## diamond cubic Si [Fd-3m], B on Si's site next to S on Si's site, net spin 0 μB at charge +1 and 1 μB at charge 0
r²SCAN results
remark: such barriers missed their lab check, and real ones can be far lower
Eb (Marcus), electron capture, q = +1: 0.39 eV
hole capture barrier from Marcus theory (initial charge state 0): 1.87 eV

## 4H-silicon carbide, Mg_Si-H_i pair, on the quasi-cubic site of Si, net spin 2 μB at charge +1 and 1 μB at charge 0, in a metastable form at charge +1
DD-r2SCAN results
remark: such barriers missed their lab check, and real ones can be far lower
hole capture barrier from Marcus theory (initial charge state 0): 0.00 eV

## beta-silicon nitride [P6_3/m, #176], Mg_Si-Ti_Si pair, net spin 0 μB at charge 0 and 1 μB at charge -1, in a metastable form at charge -1
HISS results
remark: one vibration describes it poorly; the carrier changes its orbital on the way; from an extrapolated curve; such barriers missed their lab check, and real ones can be far lower
Eb (Marcus), electron capture, q = 0: 0.48 eV
hole capture barrier from Marcus theory (initial charge state -1): 0.18 eV

## ferroelectric orthorhombic hafnium oxide, point defect In_Hf, net spin 2 μB at charge +1 and 1 μB at charge 0
HSE06 results
remark: the same atoms are lower as another defect; from an extrapolated curve; such barriers missed their lab check, and real ones can be far lower
hole capture barrier from Marcus theory (initial charge state 0): 0.10 eV

## monoclinic gallium oxide, point defect Zn_Ga, on the Ga site with 4 O neighbours at a mean 1.84 Å, net spin 1 μB at charge 0 and 0 μB at charge -1, in a metastable form at charge -1
DD-r2SCAN results
remark: the host also self-traps holes; such barriers missed their lab check, and real ones can be far lower
hole capture barrier from Marcus theory (initial charge state -1): 0.04 eV

## wurtzite gallium nitride [P6_3mc, #186], Al_Ga-Li_Ga pair, net spin 2 μB at charge 0 and 1 μB at charge -1
HISS results
remark: such barriers missed their lab check, and real ones can be far lower
Eb (Marcus), electron capture, q = 0: 1.54 eV
hole capture barrier from Marcus theory (initial charge state -1): 0.01 eV

## anatase TiO2 [I41/amd], Mn on Ti's site, net spin 2 μB at charge +1 and 3 μB at charge 0
DD-r2SCAN results
remark: the same atoms are lower as another defect; the spin is unsure; may be a broken-symmetry spin state; from an extrapolated curve; such barriers missed their lab check, and real ones can be far lower
Eb (Marcus), electron capture, q = +1: 0.61 eV

## HZO (HfZrO4) [Pc, #7], C_O-H_i pair, on the O site with 2 Hf + 2 Zr neighbours at a mean 2.19 Å, net spin 1 μB at charge 0 and 0 μB at charge -1, in a metastable form at charge 0
HISS results
remark: one charge is never the lowest (negative U); the host also self-traps holes; such barriers missed their lab check, and real ones can be far lower
hole capture barrier from Marcus theory (initial charge state -1): 0.87 eV